formula  symmetry  case  theory  remark  result
TlAsF6  R-3  -  HSE  -  calculated smallest direct gap 5.985 eV
trigonal MoNbN2  P3m1, no. 156  under 8 GPa  GGA-PBE  -  lattice constant a 3.074 Å; lattice constant c 5.985 Å; density 7.351 g/cm³; mean distance to the nearest neighbour 1.953 Å; shortest distance from N to its first shell of neighbours 1.936 Å; longest distance from N to its first shell of neighbours 2.067 Å
Sn3Ge5S4Se4  -  sheet, +3% biaxial strain in its plane  GGA-PBEsol  doubtful  electron effective mass 0.21 m_e
monoclinic NiCoFe2B2  Cm, no. 8  -  GGA-PBEsol  -  magnetic moment 0.83 μB/atom
Cu3Au-type Ni3Mn  -  ε_biax = +1% in the (111) plane, all other strains zero  r²SCAN  doubtful: it includes the strain energy of another functional's geometry  energy relative to the unstrained cell -6.835 meV/atom
monoclinic Ca2SiN2Cl2  C2/m, no. 12  under 2 GPa  GGA-PBE  -  volume 19.4 Å³/atom
monoclinic BiMn2MoO8  C2/m, no. 12  -  PBE+U  -  largest spin moment on one atom 4.100 μB
rhombohedral BiNbLi2O6  R-3, no. 148  -3% biaxial strain parallel to (11-20)  r2SCAN+rVV10  -  energy relative to the unstrained cell 18.78 meV/atom; mean in-plane stress, positive in tension -9.375 GPa